[r2SCAN+D3(BJ)-ATM] SnAg2CaS4(100) slab (I-42m), 15.3 Å film: theoretical Eg^dir = 1.760 eV
[mBEEF] Al5Ti4 (I4/mmm), neutral point defect Ti_Al (next to 8 Al and 4 Ti), 27-atom cell, Al-rich (remark: doubtful: it includes the strain energy of another functional's geometry): E_f = 1.8 eV
[MACE-MPA-0 (machine-learned potential)] AgNiPt4 (P4/mmm): mean atomic volume = 15 Å³ per atom
[HSE06] NiMnN2 (I-42d), point defect Mg_Ni, 1 in 8 (remark: doubtful: the cells may differ in a second way, such as a distortion that only some of them made, so their differences needn't come from the stated change): energy of substitution = -2.0 eV
[r2SCAN] Zn5MgO6 (Pm): theoretical maximum bandgap in the neighbourhood of the Fermi energy = 1.485 eV, theoretical ε(lowest unoccupied) − ε(highest occupied) = 1.485 eV
[PBEsol] NbTiGe (P4/nmm): lowest optical-branch frequency at the BZ center (negative for an imaginary mode) = 97.75 cm-1
[LDA] MgKRbH4(100) slab (I4mm), 8.1 Å film: theoretical Eg^dir = 2.716 eV
[HSEsol] MoW3 (C2/m), point defect Pb_Mo, 1 in 8: average DOS within approximately ±0.4 eV of the Fermi level = 0.327 states/eV per atom